According to r2SCAN+rVV10, the reaction Ru(tmm)(CO)3 → Ru(tmm)(CO)2* + CO (Ru(tmm)(CO)3 = tricarbonyl(trimethylenemethane)ruthenium) on a-HfO$_2$ with 6.7 F/nm² (1.19 nm² supercell) (remark: one patch of a glass that a learned potential made; the slab has a lower form) has a d$_{TS}$(Ru–F) of the bond formed in the reaction of 2.66 angstrom, a d$_{TS}$(Ru–C) of the bond cleaved in the reaction of 2.64 angstrom, a lower limit of the transition-state imaginary frequency of 89 cm^-1 and a ΔE$_{ZPE}$ of the transition state with respect to the isolated reactants of -0.01 eV.
At the transition-state theory on rev-vdW-DF2//r2SCAN+rVV10 level, trimethylgallium adsorbed on a full inhibitor layer of aniline (bound by aniline → C6H6N* + ½ H2; 4.5 per nm²) on TiN (100), bare (1.78 nm² supercell, gas pressure 10 Pa) (remark: not checked against measurements; with estimated vibrations) shows a log10 of the equilibrium fractional coverage by the intact molecule at 250 °C, ignoring reactions of -9.2.
At the r2SCAN+rVV10 level, the reaction Ge-H* + MoF6 → Ge-MoF5* + HF on H/Ge(100)-(2×1) at one H per dimer atom (1.28 nm² supercell) shows a length of the new Mo-Ge bond in the product of 2.64 angstrom.
According to transition-state theory on r2SCAN+rVV10, the reaction Ru(tmm)(CO)3 → Ru(tmm)(CO)2* + CO* (Ru(tmm)(CO)3 = tricarbonyl(trimethylenemethane)ruthenium) at a full inhibitor layer of butanal (bound by butanal → C4H7O* + ½ H2; 5.9 per nm²), less one molecule per cell, on clean molybdenum (110) surface (1.54 nm² supercell, gas pressure 10 Pa) (remark: not checked against measurements; a spectator ligand has slipped on or left its metal; from a constrained structure, not a true saddle; the inhibitors move aside, over an unknown barrier; the top may be a constrained point on the way into the layer; the top may be too high; with estimated vibrations) has a log10 of the net rate per site in s⁻¹ at 150 °C, ignoring competing reactions of -21.8 and a log10 of the net rate per site in s⁻¹ at 250 °C, ignoring competing reactions of -18.1.
At the HSE06-D3(BJ)//r2SCAN+rVV10 level, the reaction Hf(MeCp)2Me2 → Hf(MeCp)2Me* + Me* (Hf(MeCp)2Me2 = dimethylbis(methylcyclopentadienyl)hafnium) on OH-terminated a-MoO$_3$ (4.1 OH/nm²) as a model for molybdenum native oxide (1.46 nm² supercell) (remark: not checked against measurements; one patch of a glass that a learned potential made) shows a ΔE, separated reactants → adsorbed products of -1.96 eV.
According to optB88-vdW//r2SCAN+rVV10, the reaction [C4H9S]* + Ta(NtBu)(NMe2)3 → NMe2* + [C4H9S]Ta(NtBu)(NMe2)2 (Ta(NtBu)(NMe2)3 = (tert-butylimido)tris(dimethylamido)tantalum) at a full inhibitor layer of butanethiol (bound by BuSH → C4H9S* + ½ H2; 6.1 per nm²) on clean tungsten (110) surface (1.48 nm² supercell) (remark: not checked against measurements; an inhibitor lifts off the surface, over an unknown barrier; from a constrained structure, not a true saddle) has an E$_{TS}$ relative to the separated reactants of 8.44 eV and a surface reaction barrier starting from the adsorbed state of 9.25 eV.
According to rev-vdW-DF2//r2SCAN+rVV10, the reaction O-H* + HfCl4 → O-HfCl3* + HCl at a full inhibitor layer of (tert-butyl)(dimethylamino)dimethylsilane (bound by SiMe2(tBu)(NMe2) + H* → SiC6H15* + C2H7N; 2.1 per nm²) on a-SiO$_2$ (4.1 OH/nm²) (1.45 nm² supercell) (remark: not checked against measurements; one patch of a glass that a learned potential made; the slab has a lower form) has an E$_{TS}$ relative to the separated reactants of 0.24 eV, a surface reaction barrier starting from the adsorbed state of 0.76 eV, an inhibitor-induced shift in transition-state energy (inhibited minus uninhibited surface, each at its best site) of 0.71 eV, a ΔE, separated reactants → adsorbed products of 0.04 eV and an overall reaction energy, separated reactants to separated products of 0.18 eV.
At the transition-state theory on rev-vdW-DF2//r2SCAN+rVV10 level, the reaction C3H8N* + H2O → NMe3 + OH* at a full inhibitor layer of trimethylamine (bound by NMe3 → C3H8N* + ½ H2; 3.2 per nm²) on bare Ru(0001) (1.57 nm² cell, gas at 10 Pa) (remark: r2SCAN+rVV10 missed its lab check on layers' densities and losses; includes a rearrangement of the surface; the loss may only thin the layer) shows a log10 of the net rate per site in s⁻¹ at 150 °C, ignoring competing reactions of -4.1, a log10 of the net rate per site in s⁻¹ at 250 °C, ignoring competing reactions of -3.1, a log10 of the net rate per site in s⁻¹ at 350 °C, ignoring competing reactions of -2.3 and a log10 of the net rate per site in s⁻¹ at 450 °C, ignoring competing reactions of -1.8.